{"compound": "Cd3HgSe4", "space_group": "Pmn2_1", "system": "Au-on-Hg substitution, 1 in 4", "method": "GGA-PBEsol", "substitution energy [eV]": 1.4}
{"compound": "Ti6VSb2", "space_group": "P-62m", "system": "neutral Sb-on-Ti antisite defect (13-fold site), 27-atom cell, from the pure elements", "method": "GGA-PBEsol", "defect formation energy [eV]": 1.6}
{"compound": "Mn3Al5", "space_group": "P4/mmm", "method": "GGA-PBEsol", "calculated band gap [eV]": 0.0}
{"compound": "Cd2Zn3STe4", "space_group": "R3m", "method": "r²SCAN", "hole mass (harmonic mean over directions) [m_e]": 0.254}
{"compound": "CuBi", "system": "two-dimensional (2D) nanosheet", "method": "GGA-PBEsol", "work function [eV]": 3.8}
{"compound": "Mg2Pd3Cu3", "space_group": "Pmmm", "system": "neutral Cu-on-Mg antisite defect, 32-atom cell", "method": "r2SCAN+D3(BJ)-ATM", "density of states within about 0.4 eV of the Fermi level [states/eV per atom]": 0.264}
{"compound": "Mn2ZrWO8", "space_group": "Cmmm", "system": "(010) surface, 10.5 Å film", "method": "r²SCAN", "remark": "not the ground state", "ionization energy [eV]": 6.2}
{"compound": "SrCa4S5 (010)", "space_group": "C2/m", "system": "8.1 Å film", "method": "r²SCAN", "electron affinity [eV]": 1.8}
{"compound": "NpH2", "space_group": "Fm-3m", "method": "HSE06", "remark": "not the ground state; doubtful: the cells may be in different spin or electronic states, so their differences needn't come from the stated change", "volume [Å³/atom]": 12}
{"compound": "TaNi (001)", "space_group": "P4/nmm", "system": "11.5 Å film", "method": "TM", "density of states within about 0.2 eV of the Fermi level [states/eV per atom]": 0.828}
{"compound": "Cu2HgGeS2Se2", "space_group": "Fmm2", "method": "B1WC", "calculated widest gap near the Fermi level [eV]": 0.813, "calculated gap between filled and empty levels [eV]": 0.813}
{"compound": "La2S3 (010)", "space_group": "C2/m", "system": "12.6 Å film", "method": "HISS", "calculated smallest direct gap [eV]": 3.661, "lab value": "bulk La2S3 (γ, Th3P4-defect structure, I-43d): optical gap 2.9 eV"}